{"formula": "SrIrAs", "sg": "I4_1md, No. 109", "xc": "r2SCAN", "net magnetization [μB per atom]": 0.00}
{"formula": "GeSb4Se4", "sg": "P-3m1, No. 164", "xc": "r2SCAN+D4", "net magnetization [μB per atom]": 0.00}
{"formula": "ThCoSn", "sg": "P4/nmm, No. 129", "xc": "r2SCAN", "shear modulus [GPa]": 39, "tensile modulus [GPa]": 101}
{"formula": "Sr3(AsO4)2", "sg": "R-3m", "xc": "r2SCAN", "net magnetization [μB per atom]": 0.00}
{"formula": "TiMo3Sn2", "sg": "Pmm2", "xc": "r2SCAN", "mean atomic volume [A^3/atom]": 21.5}
{"formula": "BaSnMoO6", "sg": "P-1, No. 2", "xc": "r2SCAN", "mean atomic volume [A^3/atom]": 14.8}
{"formula": "MgBe2H6", "sg": "C2/c, No. 15", "xc": "HSE06", "calculated minimum direct band gap [eV]": 6.16}
{"formula": "NiTi2Te5", "sg": "P-3m1, No. 164", "xc": "r2SCAN+rVV10", "theoretical density [g/cm^3]": 6.66, "energy above the convex hull of competing phases [meV atom⁻¹]": 44, "cohesive energy (E_coh) [eV atom⁻¹]": 4.04, "total density of states (TDOS) at EF [per eV per atom]": 0.41}
{"formula": "Mn5FeIr3", "sg": "Cmcm, No. 63", "xc": "r2SCAN", "mean atomic volume [A^3/atom]": 13.6}
{"formula": "Ca3IrO5", "sg": "Pnma, No. 62", "xc": "r2SCAN", "formation enthalpy [eV atom⁻¹]": -2.42}
{"formula": "Cu3GaO6", "sg": "P2/m, No. 10", "xc": "r2SCAN", "theoretical density [g/cm^3]": 5.93, "energy above the convex hull of competing phases [meV atom⁻¹]": 80, "cohesive energy (E_coh) [eV atom⁻¹]": 4.07, "total density of states (TDOS) at EF [per eV per atom]": 0.22}
{"formula": "Cs2SiP2", "sg": "Ibam, No. 72", "case": "(100) surface plane", "xc": "r2SCAN", "E_surf [J/m2]": 0.16}
{"formula": "MgInO2", "sg": "P4_2/mmc, No. 131", "xc": "r2SCAN", "theoretical density [g/cm^3]": 5.07, "energy above the convex hull of competing phases [meV atom⁻¹]": 325, "cohesive energy (E_coh) [eV atom⁻¹]": 4.38}
{"formula": "Sc4ZrN2", "sg": "P3m1, No. 156", "xc": "r2SCAN", "remark": "the magnetic order is undecided", "net magnetization [μB per atom]": 0.15}
{"formula": "gallium(III) oxide", "sg": "C2/c, No. 15", "xc": "r2SCAN", "net magnetization [μB per atom]": 0.00}
{"formula": "magnetite (Fe3O4)", "sg": "Fd-3m", "xc": "HSE06", "formation enthalpy [eV atom⁻¹]": -1.73, "observed": "formation enthalpy = -1118 kJ/mol, or -1.655 eV/atom (cubic)"}